PBEsol on r²SCAN+rVV10 geometries run on unsupported 6-cation-layer Hf0.5Zr0.5O2 (101) slab cleaved from the tetragonal P42/nmc phase, indexed on a 3.6 × 3.6 × 5.2 Å cell, Hf and Zr in alternate planes, bare, doped with 1 Ta for Hf and 1 N for O per 45 Å² cell, dopants in the outermost cation layer (remark: not checked against measurements; the doped film is only metastable) finished: doping energy with monoclinic TaON as Ta reservoir and monoclinic HfO2 as product phase = 0.154 eV per Ta, change in vacuum-level offset upon doping (face nearer the dopants minus far face) = 0.23 eV